SrPdO3 (No. 63) by r2SCAN+rVV10 -> net spin moment 0.00 μ_B/atom
NaCu5S3 (No. 182) by r2SCAN+rVV10 -> K_0 59 GPa